Calculations on AlSCl [Pmn21] with r2SCAN+rVV10 yield a formation enthalpy of -1.50 eV atom⁻¹.
With PBE, we obtain for Hf2BiKO6 [R3] a calculated density of 8.05 g/cc, an energy relative to competing phases of -3 meV per atom and a cohesive energy of 6.12 eV atom⁻¹.
With r2SCAN, we obtain for TlScLi2 [P4/nmm] a magnetization M of 0.00 Bohr magnetons per atom.
With HSE06, we obtain for SrNaP [P-62m] a calculated smallest direct band-gap energy Eg,dir of 2.00 eV, a calculated density of 3.10 g/cc and an energy relative to competing phases of -74 meV per atom.
Calculations on LuF3 [R-3c] with r2SCAN+rVV10 yield a magnetization M of 0.00 Bohr magnetons per atom.
With r2SCAN, we obtain for PdCaH2 [P4/mmm] a magnetization M of 0.00 Bohr magnetons per atom.
Calculations on BiSrCs [F-43m] with HSE06 yield a calculated bandgap of 0.86 eV.
Calculations on Eu2Ba2ON2 [I4/mmm] with r2SCAN+rVV10 yield a volume per atom of 21.0 Å^3/atom.
Calculations on Sn2Ir9Ca5B2 [P-6m2] with r2SCAN yield a formation enthalpy of -0.60 eV atom⁻¹.
Calculations on MoCl3 [Pmmn] with PBE yield a highest magnetic moment on any atom of 1.51 μB, a saturation magnetization of 0.00 T and an energy by which FM order is favored over the best competing order of -66 meV per magnetic atom.
With HSE06, we obtain for thallium tetrathiophosphate (Tl3PS4) [I-43m] a calculated bandgap of 2.55 eV. When Tl3PS4 (Pnma) is measured, the band gap is 2.0 eV (from S K emission and absorption edges, error 0.2 eV, X-ray emission and absorption).
With HSEsol, we obtain for LiNbI2Br4 [P1] a volume per atom of 31.6 Å^3/atom.
With r2SCAN, we obtain for Fe2P-type Pd2Ge a calculated density of 10.50 g/cc, an energy relative to competing phases of -65 meV per atom, a cohesive energy of 4.55 eV atom⁻¹ and an electronic density of states at the Fermi level N(EF) of 0.21 per eV per atom. As measured, it has a density of 10.69 g/cm³ (Fe2P type, X-ray density).
Calculations on Ce3Na4Cs5F18 [P21] with r2SCAN+U yield a formation enthalpy of -3.54 eV atom⁻¹.
With r2SCAN, we obtain for Lu4CaON4 [I4/mmm] a formation enthalpy of -2.27 eV atom⁻¹.
Calculations on Li2CdCl4 [Cmmm] with r2SCAN+rVV10 yield a magnetization M of 0.00 Bohr magnetons per atom.
Calculations on V3O [C2/m] with r2SCAN+rVV10 yield a calculated density of 6.40 g/cc, an energy relative to competing phases of 26 meV per atom, a cohesive energy of 5.58 eV atom⁻¹ and an electronic density of states at the Fermi level N(EF) of 0.66 per eV per atom.
Calculations on CoFeSiO4 [Imma] with r2SCAN+U yield a magnetization M of 1.00 Bohr magnetons per atom.
Calculations on lithium hydroselenide (LiHSe) [Ama2] with r2SCAN+rVV10 yield a calculated density of 2.69 g/cc, an energy relative to competing phases of -13 meV per atom and a cohesive energy of 2.95 eV atom⁻¹.
Calculations on FeMnO3 [Cc] with r2SCAN+U yield a highest magnetic moment on any atom of 3.87 μB, a saturation magnetization of 0.00 T and an energy by which FM order is favored over the best competing order of -136 meV per magnetic atom.
With r2SCAN, we obtain for CaHfF6 [Fm-3m] a formation enthalpy of -4.16 eV atom⁻¹.
Calculations on RuGe4P4 [P1] with r2SCAN yield a magnetization M of 0.00 Bohr magnetons per atom.
Calculations on ThBaBr6 [C2/c] with r2SCAN+rVV10 yield a formation enthalpy of -2.13 eV atom⁻¹.
Calculations on HgHfO3 [R-3c] (compare: mixture) with RPBE yield a volume calculated with the RPBE functional of 13.78 Å^3/atom and a RPBE formation energy of -1.902 eV atom⁻¹.
With r2SCAN, we obtain for MoLa2O6 [R-3] a calculated density of 6.10 g/cc, an energy relative to competing phases of 158 meV per atom and a cohesive energy of 6.41 eV atom⁻¹.
Calculations on AlNbOs2 [Fm-3m] with r2SCAN yield a volume per atom of 14.8 Å^3/atom.
With r2SCAN, we obtain for α-trisodium hexahydroaluminate a calculated density of 1.52 g/cc, an energy relative to competing phases of -13 meV per atom and a cohesive energy of 2.35 eV atom⁻¹. Experiment gives it a density of 1.45 g/cm³.
Calculations on La3CaC [R-3m] with r2SCAN+rVV10 yield a magnetization M of 0.09 Bohr magnetons per atom.
Calculations on BaNaSb [P63/mmc] with HSE06 yield a calculated bandgap of 0.82 eV.
Calculations on Ni2La2I [C2/m] with r2SCAN yield a formation enthalpy of -0.78 eV atom⁻¹.
Calculations on CoCsF4 [P4/mmm] with r2SCAN yield a calculated density of 4.53 g/cc and a cohesive energy of 4.04 eV atom⁻¹.
Calculations on CsZn2InF6 [Fm-3m] with r2SCAN yield a calculated density of 5.64 g/cc, an energy relative to competing phases of 70 meV per atom and a cohesive energy of 3.62 eV atom⁻¹.